Compound & Symmetry & System & Functional & Remark & Result \\
\hline
4H-carborundum & - & N–vacancy complex ($\mathrm{N_{C}}$–$\mathrm{V_{Si}}$), in its lowest form at each charge & DD-r2SCAN & not checked against measurements & charge-state -1 relaxation volume, Fermi level pinned to the valence band edge 0.1 Å³; relaxation volume ΔV$_{rel}$ of the -1 charge state, Fermi energy at the conduction band edge -0.3 Å³; rate of change of the formation energy with equibiaxial tensile strain in (001), charge -1, Fermi level at the top of the valence band -4 meV/%; lowest slope of formation energy vs. tensile strain among defect orientations, uniaxial stress along [100], charge -1, Fermi level at the valence band maximum -25 meV/%; maximum strain derivative of the defect formation energy over orientations, uniaxial tension along [100], charge state -1, Fermi level at the VBM 45 meV/% \\
elemental silicon & - & N–vacancy pair ($\mathrm{N_{Si}}$–$\mathrm{V_{Si}}$), in its lowest form at each charge & HSE06 hybrid DFT & - & charge-state +1 relaxation volume, Fermi level pinned to the valence band edge -28.5 Å³; relaxation volume ΔV$_{rel}$ of the +1 charge state, Fermi energy at the conduction band edge -31.4 Å³; rate of change of the formation energy with equibiaxial tensile strain in (001), charge +1, Fermi level at the top of the valence band 220 meV/%; lowest slope of formation energy vs. tensile strain among defect orientations, uniaxial stress along [110], charge +1, Fermi level at the valence band maximum 2 meV/%; maximum strain derivative of the defect formation energy over orientations, uniaxial tension along [110], charge state +1, Fermi level at the VBM 203 meV/% \\
rhombohedral perovskite lanthanum aluminium oxide & - & F–H complex ($\mathrm{F_{O}}$–$\mathrm{H_{i}}$), in its lowest form at each charge & DD-r2SCAN & rough, as the host's stress is far from linear; the pair may not be bound; not checked against measurements & charge-state +2 relaxation volume, Fermi level pinned to the valence band edge 4.9 Å³; relaxation volume ΔV$_{rel}$ of the +2 charge state, Fermi energy at the conduction band edge 2.3 Å³; rate of change of the formation energy with equibiaxial tensile strain in (001), charge +2, Fermi level at the top of the valence band -101 meV/%; lowest slope of formation energy vs. tensile strain among defect orientations, uniaxial stress along [100], charge +2, Fermi level at the valence band maximum -66 meV/%; maximum strain derivative of the defect formation energy over orientations, uniaxial tension along [100], charge state +2, Fermi level at the VBM 52 meV/% \\
monoclinic hafnium(IV) oxide & P2$_1$/c, No. 14 & substitutional Pb on the Hf site ($\mathrm{Pb_{Hf}}$), in its lowest form at each charge & HSE06 hybrid DFT & not checked against measurements & charge-state -2 relaxation volume, Fermi level pinned to the valence band edge 16.8 Å³; relaxation volume ΔV$_{rel}$ of the -2 charge state, Fermi energy at the conduction band edge 16.7 Å³; rate of change of the formation energy with equibiaxial tensile strain in (001), charge -2, Fermi level at the top of the valence band -350 meV/%; dE_f/dε (uniaxial stress ∥ [100], tensile ε > 0, q = -2, E$_F$ = E$_{VBM}$) -172 meV/% \\